Simulation summary

AlCoCu (I4mm, tetragonal) (uniaxially strained by -1.2% along [110]) was studied in BEEF-vdW, where its electronic DOS in a window of about ±0.2 eV centered on the Fermi energy equals 0.510 states/eV per atom, its average Fermi velocity equals 3.818 10⁵ m/s, its direction-averaged Drude plasma frequency equals 4.419 eV, its direction-averaged resistivity scaling figure of merit (ρ0λ) equals 11.63 10⁻¹⁶ Ω m², its total energy per atom referenced to zero strain equals 0.999 meV atom⁻¹ and its uniaxial tensile stress (negative in compression) equals -2.109 GPa. Ni2PbPt (I-4m2, tetragonal) was studied in PBEsol+SOC, where its electronic DOS in a window of about ±0.2 eV centered on the Fermi energy equals 0.821 states/eV per atom. SnGe (F-43m) (at 2 GPa) was studied in r2SCAN+D3(BJ), where its electronic DOS in a window of about ±0.2 eV centered on the Fermi energy equals 0.008 states/eV per atom. Within HSE03, AgCoGaZn (F-43m, cubic) is found to have an electronic DOS in a window of about ±0.2 eV centered on the Fermi energy of 0.206 states/eV per atom, a spin polarisation near the Fermi level of -10.95 % and a largest on-site spin moment of 1.930 μB. Within PBEsol, CoSiTi (P-62m, hexagonal) (uniaxially strained by +2.4% along [11-20]) is found to have an electronic DOS in a window of about ±0.2 eV centered on the Fermi energy of 0.791 states/eV per atom, a total energy per atom referenced to zero strain of 5.735 meV atom⁻¹ and a uniaxial tensile stress (negative in compression) of 5.740 GPa. Hf5Ru3 (P4/mmm, tetragonal) was studied in HSE06, where its electronic DOS in a window of about ±0.2 eV centered on the Fermi energy equals 0.486 states/eV per atom. CuSn2 (Pnnm, orthorhombic) was studied in WC, where its electronic DOS in a window of about ±0.2 eV centered on the Fermi energy equals 0.397 states/eV per atom. Within HSE06, TiNiRu5 (P4/mmm) is found to have an electronic DOS in a window of about ±0.2 eV centered on the Fermi energy of 0.828 states/eV per atom. Within LDA, AgAu2CuIn2 (C2, monoclinic) is found to have an electronic DOS in a window of about ±0.2 eV centered on the Fermi energy of 0.256 states/eV per atom. Within HSE06, Al3B2NAs4 (R3m) is found to have an electronic DOS in a window of about ±0.2 eV centered on the Fermi energy of 0.023 states/eV per atom. Within rVV10, TiPt2S2Se4 (P3m1) (at 2 GPa) is found to have an electronic DOS in a window of about ±0.2 eV centered on the Fermi energy of 0.296 states/eV per atom. MoOBr2I2 (C2/m) was studied in rVV10, where its electronic DOS in a window of about ±0.2 eV centered on the Fermi energy equals 0.346 states/eV per atom. Within vdW-DF2, NbO (R-3m, rhombohedral) (cell parameters taken from VO) is found to have an electronic DOS in a window of about ±0.2 eV centered on the Fermi energy of 0.423 states/eV per atom and an average Fermi velocity of 7.981 10⁵ m/s. Within HISS, rutile O2Ru is found to have an electronic DOS in a window of about ±0.2 eV centered on the Fermi energy of 0.090 states/eV per atom. Within r2SCAN, Ir2NiTa (I-4m2, tetragonal) is found to have an electronic DOS in a window of about ±0.2 eV centered on the Fermi energy of 1.139 states/eV per atom and an average Fermi velocity of 2.066 10⁵ m/s. Within r2SCAN+SOC, Fe2GeSiY (I4mm, tetragonal) ((001) biaxial strain, ε = +0.75%) is found to have an electronic DOS in a window of about ±0.2 eV centered on the Fermi energy of 0.575 states/eV per atom. Within r2SCAN+SOC, Ir2MgY2 (Immm, orthorhombic) (at a pressure of 1.5 GPa) is found to have an electronic DOS in a window of about ±0.2 eV centered on the Fermi energy of 0.453 states/eV per atom. Cu2Ti (P6/mmm, hexagonal) was studied in LDA, where its electronic DOS in a window of about ±0.2 eV centered on the Fermi energy equals 0.742 states/eV per atom and its average Fermi velocity equals 3.937 10⁵ m/s. Within HSE06, NiTi2 (I4/mmm, tetragonal) is found to have an electronic DOS in a window of about ±0.2 eV centered on the Fermi energy of 0.517 states/eV per atom and an average Fermi velocity of 4.978 10⁵ m/s. Within r2SCAN, AgHfSb (P4/nmm) is found to have an electronic DOS in a window of about ±0.2 eV centered on the Fermi energy of 0.545 states/eV per atom. Within HSE06, Al2AuCaGa (I4mm, tetragonal) is found to have an electronic DOS in a window of about ±0.2 eV centered on the Fermi energy of 0.306 states/eV per atom. BIn3N2P2 (P-4m2, tetragonal) was studied in PBEsol, where its electronic DOS in a window of about ±0.2 eV centered on the Fermi energy equals 0.123 states/eV per atom. Within SOGGA11, Fe6ZnSi (P4/mmm) (on the lattice of Fe6SnSi) is found to have an electronic DOS in a window of about ±0.2 eV centered on the Fermi energy of 1.026 states/eV per atom, a spin polarisation near the Fermi level of -48.02 % and a largest on-site spin moment of 2.496 μB. CHfNbSb (P63mc, hexagonal) was studied in LDA, where its electronic DOS in a window of about ±0.2 eV centered on the Fermi energy equals 0.311 states/eV per atom.